Simulation summary

According to r2SCAN+rVV10, RP Sr₂HfO₄ (zero applied stress) (remark: not checked against measurements) has an energy relative to 1 perovskite SrHfO3 + 1 rock-salt SrO of 113.3 meV per formula unit.